Computed values

With r2SCAN+rVV10, we obtain for a monolayer of GeSe isostructural with SnS (at -4% biaxial strain, uniform polarization reversal at fixed lattice, at the transition state) (remark: not checked against measurements) a shortest Ge–Se interatomic distance for Ge with 5 neighbours of 2.49 Å and a distance from 5-coordinate Ge to its farthest Se neighbor of 3.16 Å.